DFT results

Calculations on Ba3Ti2O7 (Imm2) (-3% biaxial strain in the (010) plane) with PET-MAD-S 1.6+D3(BJ) (machine-learned potential) yield a mean atomic volume of 13.6 Å^3/atom. With optB88-vdW, we obtain for Ti2Ni4ZnAl (P-3m1) a mean atomic volume of 13.3 Å^3/atom.